Computed values

A C atom (bonded to 3 H and N; one of 8 alike) of intact adsorbed Zr(NMe2)4 on amorphous SiO2 surface with OH at an areal density of 4.1 nm⁻² (coverage = 0.69/nm2) was studied in r2SCAN+rVV10 (remark: one small patch, and a learned potential made the glass; the surface is metastable, as it has a lower form; at best metastable, as a reacted form is lower), where its shortest bond length C-H equals 1.09 Å, its longest bond length C-H equals 1.10 Å, its bond length C-N equals 1.47 Å and its height above the adsorbate-free surface's top heavy atom equals 1.1 Å.